First-principles data

formula; case; method; substitution energy [eV]
wolframite-type MoMgO4; Ta_{Mo} center, 1/4 substitution; SOGGA; -0.59